First-principles data

Crystal  Space group  Case  Theory  Volume [Å³/atom]
Si4BC4S  No. 164  -  r²SCAN+rVV10  11.1
RbNdRu4P4  No. 12  -  r²SCAN  18.6
Cu2HgHfTe4  No. 28  -  HSEsol  28.9
sulvanite-type Cu3TaSe4  -  -  r²SCAN+D4  22.3
TiCoSi  No. 62  no spin  r²SCAN  12.8
Pb2MnHfO6  Fm-3m  -  r²SCAN  12.5
NaYHg2O4  No. 166  -  r²SCAN  17.1
LaPd2Be  Cmcm  -  r²SCAN  18.2